ZrPtPdMg (space group F-43m) was studied in HSE06, where its ΔEf equals -0.98 eV atom⁻¹.
LaAsO4 (space group I41/a) (at 1.5 GPa) was studied in r2SCAN, where its total (electronic + ionic) dielectric constant equals 14.2.